Computed values

formula; symmetry; theory; remark; result
In7Rh4Y3; C2/m; r²SCAN; -; worst-axis resistivity scaling figure of merit ρ_0 × λ 37.0 ×10⁻¹⁶ Ω m²
FeGaIr; P-62m; r²SCAN; metallic, and in good metals electrons carry most of the heat; "Pugh's ratio B/G 2.74; v_l 4.74 km s⁻¹; transverse speed of sound 2.35 km s⁻¹; average elastic wave velocity v_m 2.64 km s⁻¹; Debye temperature 326 K; minimum lattice thermal conductivity 0.90 W/m-K"
C8H11ClCuN2O3S; P-1; r²SCAN+rVV10; -; "Bader partial charge averaged over N sites -1.21 e; Bader partial charge averaged over H sites 0.12 e; Bader partial charge averaged over Cu sites 1.11 e; Bader partial charge averaged over C sites 0.18 e; Bader partial charge averaged over O sites -1.40 e; Bader partial charge averaged over S sites 3.35 e"
CeCuSn; P6_3mc; r²SCAN; -; "shear modulus 43.4 GPa; tensile modulus 107 GPa; Poisson coefficient 0.24; mass per unit volume 7.53 g/cm³; modulus of hydrostatic compression 63.2 GPa; A_U 1.1"
Ca3PbBr6Cl2; C2/m; r²SCAN + SOC; -; "spin splitting of the valence band 0.00 meV; linear spin-splitting coefficient for holes 0.00 eV Å; conduction-electron spin splitting 0.00 meV; conduction band spin splitting parameter α_c 0.00 eV Å"
MgRuY2; P4/mmm; r²SCAN; -; bulk modulus K 58 GPa
C8H16MnN8O6; P21/c; r²SCAN+rVV10; -; mean combined spin moment of each Mn atom and the polarization it induces 5 μB
Gd2O2Se; P-3m1; r²SCAN; -; magnetization M 0.0 μB per atom
Sb6SnTe10; R-3m; r²SCAN+rVV10; -; "hole eff. mass (ab plane) 0.090 m_0; m*_h,∥c 0.27 m_0"
Au2BaCaSn2; P-3m1; r²SCAN; -; worst-axis resistivity scaling figure of merit ρ_0 × λ 33.1 ×10⁻¹⁶ Ω m²
K2MnZr2Te6; C2/m; r²SCAN+rVV10; -; "Bader partial charge averaged over K sites 0.80 e; Bader partial charge averaged over Mn sites 1.04 e; Bader partial charge averaged over Zr sites 1.84 e; Bader partial charge averaged over Te sites -1.05 e"
W13Mn3; Amm2; r²SCAN; -; "W 5d PDOS per atom integrated over occupied states 5.0; centroid of the occupied W 5d PDOS (E_F = 0) -2.96 eV; Mn 3d PDOS per atom integrated over occupied states 5.7; centroid of the occupied Mn 3d PDOS (E_F = 0) -2.32 eV"
La4N2O; R-3m; r²SCAN+rVV10; -; calculated band gap E_g 0.0 eV
CoFeGaGe; F-43m; HSE06; -; calculated band gap E_g 0.0 eV
GeInPd6Sr2; C2/m; r²SCAN; -; "Ge 4s PDOS per atom integrated over occupied states 1.4; centroid of the occupied Ge 4s PDOS (E_F = 0) -9.29 eV; Ge 4p PDOS per atom integrated over occupied states 2.9; centroid of the occupied Ge 4p PDOS (E_F = 0) -3.40 eV"
AsBa2BiSn; P2_1/m; r²SCAN+rVV10; -; DOS at the Fermi level (SOC included) 0.10 per eV per atom